When Nb4W2C5 in C2 is calculated with HISS, the DOS near E_F (about ±0.4 eV) is 0.310 states/eV per atom.